DFT results

Pu2C3-type Y2C3, +2.25% biaxial strain in the (001) plane, other dimensions held
functional: DFT-PBEsol
mean density of states in a window of roughly ±0.4 eV centred on E_F: 0.364 states/eV per atom
E(ε) − E(0): 12.28 meV atom⁻¹
average in-plane stress (tensile positive): 6.617 GPa